## Pt2Y2O7 (space group Fd-3m)
DFT (r2SCAN) results
averaged Y self-IFC: 212 N/m
averaged Pt self-IFC: 656 N/m
averaged O self-IFC: 242 N/m

## SrW2O6 (space group C2/m)
r2SCAN+U results
averaged Sr self-IFC: 90 N/m
averaged W self-IFC: 563 N/m
averaged O self-IFC: 233 N/m